DFT results

Crystal  Case  Functional  Remark  Only stable charge state within the gap of amorphous In3GaZn2O8 [e]
oxygen vacancy near the a-HfO2/a-In3GaZn2O8 interface  1.2 Å from interface 1 on the amorphous In3GaZn2O8 side  r2SCAN  one site in one model; shallow levels aren't counted; the defect moves or rebonds away from this site; a lower structure may be missing  2
interstitial H near the interface of amorphous Al2O3 on amorphous In3GaZn2O8  2.5 Å into the amorphous In3GaZn2O8 from interface 1, bonded to 1 O at charge +1, bonded to 1 O at charge -1  TASK  one site in one model; shallow levels aren't counted  1